First-principles data

crystal, system, theory, remark, ΔG°(25 °C) [kJ mol⁻¹]
"aqueous conversion of [La(OH)2(H2O)6]⁺ (square antiprismatic, singlet) to [La(OH)2(H2O)5]⁺ (capped trigonal prismatic, singlet)", balanced by liquid water, ωB97M-V/SMD//B3LYP-D4 with 12 explicit outer waters and a learned potential's vibrations, not checked against measurements; unsure by about 10 kJ/mol, 29.0